{"compound": "amorphous SiO2 surface bearing 4.1 OH groups per nm²", "system": "H2O adsorbed on a full inhibitor layer of trimethoxy(propyl)silane (bound by Si(nPr)(OMe)3 + H* → SiC5H13O2* + CH4O; 2.8 per nm²), 1.45 nm² cell", "method": "r²SCAN+rVV10", "remark": "one patch of a glass that a learned potential made; the slab has a lower form", "supercell dipole moment change due to adsorption, positive when the positive end points to the vacuum [e Å]": -0.06, "adsorption-energy ZPE correction [eV]": 0.10, "harmonic adsorption entropy at 250 °C and 1 bar [J/(mol K)]": -141}